The Al_Cu–Si_Cu defect pair in Cu (space group Fm-3m, cubic) (108-atom host supercell) was studied in r²SCAN, where its Al-Si distance (in the most stable configuration found) equals 4.40 Å.